Simulation summary

Cd₇ZnS₆Se₂ [P3m1] | PBEsol+D3(BJ) | computed largest Eg near the Fermi energy 0.655 eV | computed energy of the lowest unoccupied state relative to the highest occupied state 0.655 eV